Calculated properties

| Formula | Space group | Method | Highest polar longitudinal frequency [cm-1] |
|---|---|---|---|
| NaBaSbS₃ | P2₁/c, No. 14 | r2SCAN and r2SCAN+rVV10 | 351 |
| Ba₂Nb₂O₇ | Cmc2₁, No. 36 | DFT (r2SCAN) | 873 |
| Ca3Ge(SO4)2(OH)6·3H2O | P63/mmc | DFT (r2SCAN) | 3623 |
| Tl₃Cu₃Ta₂S₈ | C2, No. 5 | r2SCAN and r2SCAN+rVV10 | 440 |
| CoTeO₃ | Pnma, No. 62 | r2SCAN+U and HSE06 | 733 |
| C₃H₈ON₂ | Fdd2, No. 43 | r2SCAN and r2SCAN+rVV10 | 3469 |
| ilmenite-type MgSiO₃ | - | DFT (r2SCAN) | 949 |
| Mg₂GaCr₃S₈ | R3̄m, No. 166 | r2SCAN and HSE06 | 417 |
| Rb₃Sc₂Cl₉ | R3̄c, No. 167 | r2SCAN and r2SCAN+rVV10 | 392 |
| MgCrO₃ | P1̄, No. 2 | r2SCAN+U and HSE06 | 805 |
| Cs2AgInCl6 double perovskite | Fm-3m | r2SCAN and r2SCAN+rVV10 | 290 |
| Ba₂GeS₅ | Cm, No. 8 | r2SCAN and r2SCAN+rVV10 | 494 |
| Y₄Te₂SeS₄ | C2/m, No. 12 | r2SCAN and r2SCAN+rVV10 | 325 |
| Tl₅Se₂I | I4/mcm, No. 140 | r2SCAN and r2SCAN+rVV10 | 131 |
| K₂Pd(CN)₄ | P2₁/c, No. 14 | DFT (r2SCAN) | 2187 |
| CaGa₄O₇ | C2/c, No. 15 | DFT (r2SCAN) | 833 |
| brannerite-type ZnV₂O₆ | - | DFT (r2SCAN) | 987 |
| Sr₂GeO₄ | Pna2₁, No. 33 | DFT (r2SCAN) | 819 |
| Rb₂Ca₂Si₃O₉ | Pc, No. 7 | DFT (r2SCAN) | 1089 |
| YNbRh₂Sb₂ | Pmn2₁, No. 31 | DFT (r2SCAN) | 264 |
| YPO₄ | P2₁/c, No. 14 | DFT (r2SCAN) | 1188 |
| Ag₂HgSiTe₂Se₂ | C2, No. 5 | r2SCAN and r2SCAN+rVV10 | 424 |
| SrGeRuO₆ | P3̄1c, No. 163 | r2SCAN and HSE06 | 720 |
| Pb₅Zr₃Ti₂O₁₅ | Cm, No. 8 | DFT (r2SCAN) | 804 |